Computed values

Within DFT-r2SCAN, Sc2NiSn6 intermetallic [Cmmm, no. 65] is found to have a reflectance at 450 nm of 58 %, a reflectance at 550 nm of 59 %, a reflectance at 633 nm of 61 % and a reflectance at 650 nm of 62 %.